Simulation summary

With PBEsol on r2SCAN+rVV10 geometries, we obtain for a free-standing (011) slab of monoclinic (P21/c) Hf$_{0.5}$Zr$_{0.5}$O$_2$ with 8 cation layers (Hf and Zr in alternate planes, with 1 H2O taken up on each face per 38 Å² cell) (remark: not checked against measurements) an E$_{form}$ from bulk monoclinic P21/c and free molecular H$_2$O at 0 K of 197.8 meV per cation. With RPBE//r2SCAN+rVV10, we obtain for the removal of one surface atom as CuBr2(g) on Cu(100) + 15.8 Br/nm² (adsorbed on the bare surface) (1.01 nm² cell) (remark: not checked against measurements; a rebuilt layer, which a real surface needn't reach; an upper bound) a removal energy at the easiest site found, with any ligands taken from the surface of 0.67 eV. Calculations on S substituting for Si at the (011) twin boundary in MnP-type NiSi (1.51 solute atoms per nm²) with r2SCAN yield a min. S-Ni interatomic distance, d$_{min}$ of 2.21 Å, a min. S-Si interatomic distance, d$_{min}$ of 2.63 Å, a Bader charge on the sulfur solute of -0.66 e and a change in grain boundary normal expansion with respect to the clean boundary of 0.05 Å. Calculations on an In atom (neighbours O at 2.11, 2.14, 2.21, 2.24, 2.31 and 2.40 Å; nearest metal Zn at 2.90 Å; 3.91 Å from the defect) at an O vacancy (charge +1; the missing O was bonded to 2 In and 2 Zn; nearest metals Zn at 2.0 Å, In at 2.1 Å, In at 2.3 Å, Zn at 2.4 Å and In at 3.2 Å) in amorphous InGaZnO_x (In/Ga/Zn molar ratio 1/1/2) with HSE06 on r2SCAN geometries (remark: a learned potential made the glass; this form is never the stable one in HSE06) yield an atomic s spin population ρ$_s$ in the PAW sphere of 0.004 electrons, an α minus β p-electron population in the atom's PAW sphere of 0.000 electrons and a d-projected spin population within the atomic PAW sphere of 0.000 electrons. With CCSD(T)//ωB97X-D3(BJ), we obtain for the gas-phase dissociative electron attachment e⁻ + SiH(NMe2)2 → SiH(NMe2)⁻ + NMe2 (remark: not checked against measurements) an E$_{th}$ (thermochemical, 0 K) of 2.13 eV. Calculations on the gas-phase reaction CH3NCHC(CH2)OH → CH3NCHCCH + H2O with transition-state theory on ωB97M-V//PBE0-D3(BJ) with Lindemann falloff (remark: this method missed its lab check on main-group rates) yield a base-10 logarithm of the reaction rate constant in s⁻¹ at 300 °C in N$_2$ at 100 Pa of -17.0. With r2SCAN, we obtain for GaAs (F-43m) with Be on 3.7% of the Ga sites (8.1×10²⁰ cm⁻³) (periodic array of neutral dopants, at the undoped r2SCAN lattice) (remark: the same calculation in HSE06 missed its lab check) a spin-orbit-induced change in the Drude effective mass of the dopant-free host with the same number of holes in rigid bands of 23 %. With r2SCAN-D4//PBE0-D3(BJ), we obtain for the gas-phase reaction BMe2(O2CH) → BMe2 + O2CH (remark: not checked against measurements) a bond strength as the dissociation enthalpy at T = 298 K of 500.0 kJ/mol. Calculations on MoO2Cl2 adsorbed on a full inhibitor layer of acetic acid (bound by AcOH → C2H3O2* + H*; 3.2 per nm²) on bare C54-TiSi2(001) (1.57 nm² cell, gas at 10 Pa) with transition-state theory on optB88-vdW//r2SCAN+rVV10 (remark: not checked against measurements; the slab has a lower form; with estimated vibrations) yield a lg θ$_{eq}$ for molecular adsorption at 400 °C, with no reactions considered of -1.9. Calculations on V_O with added N near the a-SiO$_2$/a-InGaZnO$_4$ interface (model 2) (0.5 Å into the amorphous SiO2 from interface 2) with HSE06 (remark: one site in one model; a metastable level; this method missed its lab check) yield an ε(+2/+1) − E$_{VBM}$, a-InGaZnO$_4$ of 1.95 eV and an ε(+1/0) − E$_{VBM}$, a-InGaZnO$_4$ of 1.68 eV. With transition-state theory on ωB97M-V//r2SCAN+rVV10 (no better than guessing on published processes), we obtain for the initial uptake of tricarbonyl(trimethylenemethane)ruthenium with no inhibitor on amorphous WO3 with 4.1 OH per nm² (a model of tungsten's native oxide) versus amorphous SiO2 with 4.1 OH per nm² (precursor at 10 Pa) (remark: r2SCAN+rVV10 missed its lab check on sticking probabilities; first steps on ideal surfaces, not a film's selectivity; one patch of a glass that a learned potential made; the limits are for a further step that takes 1 s or no time; the reference surface relaxed to a lower form; the slab has a lower form; this approach missed its lab check on selectivity) a lower limit of log10 of the uptake rate on oxidized W over that on SiO$_2$ at 250 °C of 0.4, a lower limit of log10 of the uptake rate on oxidized W over that on SiO$_2$ at 350 °C of -2.4, an upper limit of the common logarithm of the ratio of the uptake rate on oxidized tungsten to that on SiO$_2$ at 250 °C of 1.5 and an upper limit of the common logarithm of the ratio of the uptake rate on oxidized tungsten to that on SiO$_2$ at 350 °C of 3.4. Calculations on an isolated neutral K–Os atom pair (lowest electronic state found) with scalar-relativistic r2SCAN yield a highest occupied molecular orbital (HOMO) energy at r = 1.3 Å of -4.57 eV, a highest occupied molecular orbital (HOMO) energy at r = 1.4 Å of -4.57 eV, a highest occupied molecular orbital (HOMO) energy at r = 1.5 Å of -4.42 eV, a highest occupied molecular orbital (HOMO) energy at r = 1.6 Å of -4.05 eV, a highest occupied molecular orbital (HOMO) energy at r = 1.8 Å of -3.49 eV and a highest occupied molecular orbital (HOMO) energy at r = 2 Å of -3.99 eV.